Formula & Space group & Functional & net magnetization [μB/atom] \\
\hline
Ga4GeTe4 & Cc, no. 9 & r2SCANh & 0.00 \\
Pt2TeSe & R3m & r2SCAN & 0.00 \\